DFT results

Task: estimate the r2SCAN meta-GGA result for orthorhombic WTi in Cmm2.
Answer: density ρ 11.85 g/cm3, ⟨dNN⟩ 2.718 Å, a-axis lattice constant 3.172 Å, lattice parameter b 4.546 Å, cell parameter along the c axis 18.01 Å and mean bond length between the Ti site and its 8 nearest neighbours 2.777 Å

Task: estimate the HISS result for triclinic C7H9NO2Se in P1 (on the lattice of C7H9NO2S).
Answer: calculated smallest direct gap 5.492 eV